a-HfO2 slab with 6.7 surface OH per nm², (cyclopentadienyl)tris(dimethylamido)hafnium adsorbed on a full inhibitor layer of butanethiol (bound by BuSH + OH* → C4H9S* + H2O; 3.3 per nm²), 1.19 nm² cell, gas at 10 Pa by transition-state theory on r2SCAN+rVV10 (remark: not checked against measurements; one patch of a glass that a learned potential made; with estimated vibrations) → common logarithm of the fraction of sites occupied by the intact molecule at equilibrium at 250 °C, disregarding reactions -8.0
amorphous WO3 with 4.1 OH per nm² (a model of tungsten's native oxide), carrying the product of O-H* + Ru(EtCp)2 → O-Ru(EtCp)* + EtCpH, H2 adsorbed, 1.46 nm² cell, gas at 10 Pa by transition-state theory on optB88-vdW//r2SCAN+rVV10 (remark: not checked against measurements; one patch of a glass that a learned potential made) → common logarithm of the fraction of sites occupied by the intact molecule at equilibrium at 250 °C, disregarding reactions -7.8
clean (0001) surface of ruthenium, bis(cyclopentadienyl)ruthenium adsorbed on a full inhibitor layer of aniline (bound by aniline → C6H6N* + ½ H2; 1.9 per nm²), 1.57 nm² cell, gas at 10 Pa by transition-state theory on rev-vdW-DF2//r2SCAN+rVV10 (remark: not checked against measurements; with estimated vibrations) → common logarithm of the fraction of sites occupied by the intact molecule at equilibrium at 250 °C, disregarding reactions -5.9
amorphous SiO2 with 4.1 OH per nm², SiH3Cl adsorbed, 1.45 nm² cell, gas at 10 Pa by transition-state theory on ωB97M-V//r2SCAN+rVV10 (remark: not checked against measurements; one patch of a glass that a learned potential made; the slab has a lower form) → common logarithm of the fraction of sites occupied by the intact molecule at equilibrium at 250 °C, disregarding reactions -6.1
clean TiN(100) surface, trimethylaluminium adsorbed, 1.16 nm² cell, gas at 10 Pa by transition-state theory on r2SCAN+rVV10 (remark: not checked against measurements) → common logarithm of the fraction of sites occupied by the intact molecule at equilibrium at 250 °C, disregarding reactions 0.0
clean (111) surface of copper, tetrakis(dimethylamido)hafnium adsorbed on a full inhibitor layer of 1,2,4-triazole (bound by triazole → C2H2N3* + ½ H2; 5.4 per nm²), less one molecule per cell,, 1.48 nm² cell, gas at 10 Pa by transition-state theory on rev-vdW-DF2//r2SCAN+rVV10 (remark: not checked against measurements; a better pose may have been missed; the inhibitors move aside, over an unknown barrier; with estimated vibrations) → common logarithm of the fraction of sites occupied by the intact molecule at equilibrium at 250 °C, disregarding reactions -7.3
a-Al2O3 slab with 7.2 surface OH per nm², Mo(CO)6 adsorbed on a full inhibitor layer of butylphosphonic acid (bound by BuPO3H2 + OH* → PC4H10O3* + H2O; 5.4 per nm²), less one molecule per cell,, 1.11 nm² cell, gas at 10 Pa by transition-state theory on optB88-vdW//r2SCAN+rVV10 (remark: not checked against measurements; one patch of a glass that a learned potential made; the reference layer relaxed to a lower form; the slab has a lower form; with estimated vibrations) → common logarithm of the fraction of sites occupied by the intact molecule at equilibrium at 250 °C, disregarding reactions -5.3
Cu2O(100) with 5.6 bridging OH per nm² (a model of copper's native oxide), tricarbonyl(trimethylenemethane)ruthenium adsorbed on a full inhibitor layer of butylphosphonic acid (bound by BuPO3H2 + OH* → PC4H10O3* + H2O; 5.6 per nm²), 1.43 nm² cell, gas at 10 Pa by transition-state theory on rev-vdW-DF2//r2SCAN+rVV10 (remark: not checked against measurements; with estimated vibrations) → common logarithm of the fraction of sites occupied by the intact molecule at equilibrium at 250 °C, disregarding reactions -11.4
clean (110) surface of molybdenum, bis(ethylbenzene)molybdenum adsorbed on a full inhibitor layer of acetic acid (bound by AcOH → C2H3O* + O* + ½ H2; 3.9 per nm²), 1.54 nm² cell, gas at 10 Pa by transition-state theory on rev-vdW-DF2//r2SCAN+rVV10 (remark: not checked against measurements; its electronic state is in doubt; with estimated vibrations) → common logarithm of the fraction of sites occupied by the intact molecule at equilibrium at 250 °C, disregarding reactions -4.8
clean (111) surface of platinum, bis(tert-butylimido)bis(dimethylamido)molybdenum adsorbed, 1.07 nm² cell, gas at 10 Pa by transition-state theory on optB88-vdW//r2SCAN+rVV10 (remark: not checked against measurements; its electronic state is in doubt) → common logarithm of the fraction of sites occupied by the intact molecule at equilibrium at 250 °C, disregarding reactions 0.0
amorphous Si3N4, surface groups: 4.3 NH2/nm² + 4.3 NH/nm², MoO2Cl2 adsorbed on a full inhibitor layer of benzenethiol (bound by PhSH + NH2* → C6H5S* + NH3; 3.4 per nm²), less one molecule per cell,, 1.16 nm² cell, gas at 10 Pa by transition-state theory on ωB97M-V//r2SCAN+rVV10 (remark: not checked against measurements; one patch of a glass that a learned potential made; the slab has a lower form; with estimated vibrations) → common logarithm of the fraction of sites occupied by the intact molecule at equilibrium at 400 °C, disregarding reactions -5.3
clean (110) surface of tungsten, HfCl4 adsorbed on a full inhibitor layer of methanethiol (bound by MeSH → CH3S* + ½ H2; 8.1 per nm²), less one molecule per cell,, 1.48 nm² cell, gas at 10 Pa by transition-state theory on rev-vdW-DF2//r2SCAN+rVV10 (remark: not checked against measurements; the reference layer relaxed to a lower form; with estimated vibrations) → common logarithm of the fraction of sites occupied by the intact molecule at equilibrium at 250 °C, disregarding reactions -10.0
clean (0001) surface of cobalt, H2O adsorbed on a full inhibitor layer of bis(dimethylamino)dimethylsilane (bound by SiMe2(NMe2)2 → SiC6H17N2* + ½ H2; 0.7 per nm²), 1.47 nm² cell, gas at 10 Pa by transition-state theory on optB88-vdW//r2SCAN+rVV10 (remark: r2SCAN+rVV10 missed its lab check on layers' densities and losses) → common logarithm of the fraction of sites occupied by the intact molecule at equilibrium at 250 °C, disregarding reactions -7.3
hydroxylated m-ZrO2(-111) slab carrying 4.5 bridging OH per nm², tricarbonyl(trimethylenemethane)ruthenium adsorbed on a full inhibitor layer of acetylacetone (enol) (bound by Hacac + OH* → C5H7O2* + H2O; 3.0 per nm²), less one molecule per cell,, 1.33 nm² cell, gas at 10 Pa by transition-state theory on rev-vdW-DF2//r2SCAN+rVV10 (remark: not checked against measurements; the reference layer relaxed to a lower form; with estimated vibrations) → common logarithm of the fraction of sites occupied by the intact molecule at equilibrium at 250 °C, disregarding reactions -9.7
a-TiO2 slab with 4.1 surface OH per nm², MoO2Cl2 adsorbed on a full inhibitor layer of ethanol (bound by EtOH + OH* → C2H5O* + H2O; 4.1 per nm²), 1.46 nm² cell, gas at 10 Pa by transition-state theory on ωB97M-V//r2SCAN+rVV10 (remark: not checked against measurements; one patch of a glass that a learned potential made; with estimated vibrations) → common logarithm of the fraction of sites occupied by the intact molecule at equilibrium at 400 °C, disregarding reactions -6.4
2×1-reconstructed Si(100) with both atoms of each dimer terminated by one H apiece, MoCl5 adsorbed, 1.18 nm² cell, gas at 10 Pa by transition-state theory on optB88-vdW//r2SCAN+rVV10 (remark: not checked against measurements) → common logarithm of the fraction of sites occupied by the intact molecule at equilibrium at 250 °C, disregarding reactions -4.8